Simulation summary

Task: estimate the r2SCAN+rVV10 result for iridium(111) deposited on diplatinum silicide (100) (ThH2 structure).
Answer: interfacial cleavage energy 3.91 J m⁻², work of adhesion (limited to the metal's work of cohesion) 3.91 J m⁻², wetting angle θ 70 ° and separation between the metal and substrate slabs 2.12 Å